Simulation summary

Q: What does r2SCAN+rVV10 shifted to the HSE06 gap give for Li2TeI6 in R-3?
A: The refractive index at 589 nm (E ⊥ c) is 3.30 and the refractive index nc at 589 nm is 3.17.

Q: What does r2SCAN+rVV10 give for La6P2Te3S in C2/m?
A: The La 5d PDOS at EF (states/eV/La atom) is 0.61, the La 4f PDOS at EF (states/eV/La atom) is 0.10, the P 3p PDOS at EF (states/eV/P atom) is 0.056, the Te 5s PDOS at EF (states/eV/Te atom) is 0.002, the Te 5p PDOS at EF (states/eV/Te atom) is 0.068 and the S 3p PDOS at EF (states/eV/S atom) is 0.035.